Within PBEsol, a titanium interstitial in cubic boron arsenide (charge +1, 3 unpaired electrons) is found to have a direction-independent on-site spring constant k of titanium of 23.0 eV/Å².
Titanium incorporated on the carbon sublattice in 4H-silicon carbide (4H polytype, hexagonal (h) C site, charge +1, 1 unpaired electron, Ti relaxed off the site, like an interstitial beside a vacancy) was studied in r2SCAN, where its on-site force constant of Ti along the softest direction equals 19.9 eV/Å², its on-site force constant of Ti along the intermediate principal axis equals 29.9 eV/Å² and its Ti self-force constant along the stiffest principal axis equals 30.1 eV/Å².